r2SCAN+rVV10 gives a surface Mo atom (bonded to 10 Mo, and to 2 C of the adsorbate; 0.1 Å above the adsorbate-free surface's top heavy atom; one of 3 alike) beside intact adsorbed NiCp2 on clean Mo(110) surface (surface concentration Γ = 0.89 nm⁻²) (remark: partly dissociated, with a bond stretched by over 18%; at best metastable, as a reacted form is lower) a length of the shortest molybdenum–molybdenum bond of 2.72 angstrom, a Mo-Mo bond length (max) of 3.14 angstrom, a shortest Mo–C_ads bond distance of 2.17 angstrom and a longest Mo–C(ads) bond length of 2.53 angstrom.